Calculated properties

formula, system, theory, remark, E_vac − E_CBM [eV]
HfSSe, 2D form, LDA+SOC, -, 5.30
GaS, "2D form, isotropic in-plane strain of +2.4%", HSEsol, -, 4.04
ZrSnS4, "sheet, +1% biaxial strain in its plane", DFT (LDA), -, 6.51
ScSbSe2Te, 2D form, DFT-PBEsol, doubtful, 4.09
ordered MoS0.5Se1.5, 2D form, PBE0@PBE, doubtful, 3.54
Sb2SeTe2, "2D form, isotropic in-plane strain of -0.8%", WC, doubtful, 4.03
ordered Sn0.5Ge0.5Se0.5Te0.5, "2D form, uniaxial strain of -1.6% in the sheet plane, transverse to the shortest primitive vector", PBE+D3(BJ), doubtful, 3.46
GeSSe, 2D form, DFT-HSE06, doubtful, 5.44
PtSnSe4, "2D form, isotropic in-plane strain of +1%", DFT-PBEsol, -, 4.66
BiInSe3, sheet, DFT-PBE, doubtful, 5.03
Sc2Se2Te, "sheet, -0.75% biaxial strain in its plane", HSE03, doubtful, 4.73
MoO2, sheet, DFT-HSE06, -, 5.69
MoSSe, "sheet, +4.8% biaxial strain in its plane", DFT-r2SCAN, -, 4.90
BiSb5Te9, "2D form, uniaxial strain of +1% in the sheet plane, transverse to the shortest primitive vector", HSE06@PBE, -, 4.27
MoTe2, sheet, HSE06@PBE, -, 3.29
Bi2Se2Te, 2D form, DFT-PBE, -, 4.86